DFT results

We ran r2SCAN meta-GGA on vacancy-mediated Al diffusion in hafnium monocarbide (#225) (substituting for C, as a complex with a vacant C site) and found that its magnetic moment of Al (in the lowest state) is 0 μB, its relaxation volume (in the lowest state) is 13.0 Å³, its shortest Al-Hf distance (in the lowest state) is 2.51 Å and its shortest Al-C distance (in the lowest state) is 3.25 Å.